crystal; case; functional; remark; base-10 logarithm of the limiting high-pressure rate constant k_∞ in cm³ molecule⁻¹ s⁻¹ at 100 °C; base-10 logarithm of the limiting high-pressure rate constant k_∞ in cm³ molecule⁻¹ s⁻¹ at 200 °C; base-10 logarithm of the limiting high-pressure rate constant k_∞ in cm³ molecule⁻¹ s⁻¹ at 300 °C; base-10 logarithm of the limiting high-pressure rate constant k_∞ in cm³ molecule⁻¹ s⁻¹ at 400 °C
gas-phase reaction SiCl3(CH2CH2CH3) + Si(OH)(OSiH3)3 → Si(OSiH3)3(OSiCl2(CH2CH2CH3)) + HCl; "second reactant: a molecular model of a lone silanol; surface modeled: silica"; transition-state theory with Eckart tunneling on r²SCAN-D4//ωB97X-D3(BJ); "not checked against measurements; part of the path wasn't followed, so the barrier may be higher"; -25.4; -23.8; -22.8; -22.0
addition channel of the gas-phase MoOCl4 + BCl3 reaction leading to Mo(BCl2O)Cl5; -; transition-state theory with Eckart tunneling on PBE0-D3(BJ)//ωB97X-D3(BJ); "not checked against measurements; may be far slower at low pressure"; -22.5; -20.9; -19.9; -19.1
gas-phase reaction Ru(dmbd)(CO)2 + Si(NH2)4 → RuH(NHSi(NH2)3)(dmbd)(CO)2; "second reactant: a molecular model of an amino group; surface modeled: silicon nitride; dmbd: 2,3-dimethylbutadiene"; transition-state theory with Eckart tunneling on PBE0-D3(BJ)//ωB97X-D3(BJ); "not checked against measurements; the pair has a much lower bound form, so the molecule may stay on the site instead; part of the path wasn't followed, so the barrier may be higher"; -26.5; -24.3; -22.8; -21.7
abstraction reaction MoF6 + H → MoF5 + HF in the gas phase; -; transition-state theory with Eckart tunneling on PBE0-D3(BJ)//ωB97X-D3(BJ); not checked against measurements; -12.3; -11.8; -11.3; -11.0
the gas-phase ligand exchange SiBr4 + Si2H6 → SiHBr3 + SiH3SiH2Br; -; transition-state theory with Eckart tunneling on PW6B95-D3(BJ)//ωB97X-D3(BJ); not checked against measurements; -36.6; -31.9; -28.7; -26.5
gas-phase reaction Al(CH3CH(CH3)O)(CH3)2 + Si(NH2)(OSiH3)3 → Al(NHSi(OSiH3)3)(CH3CH(CH3)O)(CH3) + CH4; "second reactant: a molecular model of an amino group on oxide; surface modeled: silicon oxynitride"; transition-state theory with Eckart tunneling on PW6B95-D3(BJ)//ωB97X-D3(BJ); "not checked against measurements; overstated, as the saddle lies below the reactants"; -18.0; -18.1; -18.2; -18.2
gas-phase ligand exchange TiCpCl3 + AlH3 → TiHCpCl2 + AlH2Cl; -; transition-state theory with Eckart tunneling on PBE0-D3(BJ)//ωB97X-D3(BJ); "not checked against measurements; in ωB97M-V at 300 °C it's limited by collisions, so only an upper bound; overstated, as the saddle lies below the reactants"; -9.4; -9.3; -9.3; -9.5
gas-phase reaction Mo(CO)5 + cyclo[NHSiH2NHSiH2] → MoH(cyclo[NSiH2NHSiH2])(CO)5; "second reactant: a molecular model of a silazane ring of two Si; surface modeled: silicon nitride"; transition-state theory with Eckart tunneling on PW6B95-D3(BJ)//ωB97X-D3(BJ); "not checked against measurements; a structure keeps a stray imaginary mode"; -27.1; -24.5; -22.8; -21.5
addition channel of the gas-phase WOF4 + H2 reaction leading to WH(OH)F4; -; transition-state theory with Eckart tunneling on PBE0-D3(BJ)//ωB97X-D3(BJ); "not checked against measurements; may be far slower at low pressure"; -36.7; -31.6; -28.2; -25.7
the gas-phase abstraction NbF5 + SiH3 → NbF4 + SiH3F; -; transition-state theory with Eckart tunneling on PBE0-D3(BJ)//ωB97X-D3(BJ); "not checked against measurements; overstated, as the saddle lies below the reactants"; -13.4; -13.3; -13.3; -13.2
gas-phase reaction C6H5NH2 + Si(OH)(OSiH3)3 → H2O + Si(OSiH3)3(NHC6H5); "second reactant: a molecular model of a lone silanol; surface modeled: silica"; transition-state theory with Eckart tunneling on PBE0-D3(BJ)//ωB97X-D3(BJ); not checked against measurements; -32.6; -29.6; -27.5; -26.0
the gas-phase protolysis SiHCl3 + H2O2 → SiCl3OOH + H2; -; transition-state theory with Eckart tunneling on ωB97M-V//ωB97X-D3(BJ); this method missed its lab check on rates; -33.3; -29.4; -26.7; -24.8